According to HSE06, GaSnO(BO3) (space group Pnma, orthorhombic) has a computed VBM–CBM gap of 3.86 eV.
According to r²SCAN+rVV10 with independent particles and HSE06's gap, Y6PdBr10 (space group P-1, triclinic) has an independent-particle electronic dielectric constant of 7.78, a difference in optical absorption threshold between polarizations of 0.15 eV, a photovoltaic efficiency limit for an absorber thickness of 30 nm of 11.4 % and an α(589 nm) of 9.17 per μm.
According to PBEsol, C15 ScAl2 (space group Fd-3m) has an electrical resistivity at 300 K of 18.9 μΩ cm.
At the r²SCAN+rVV10 level, CsLiTlAsO4 (space group Cmc21, orthorhombic) shows a formation energy of -1.73 eV/atom.